First-principles data

Ba₂TiSnS₆ (space group R3̄, no. 148)
functional: PBE0
remark: doubtful: it includes the strain energy of another functional's geometry
energy of mixing ΔE_mix (reference states: BaSnS₃ and BaTiS₃, both in space group R3̄c): 24.26 meV per atom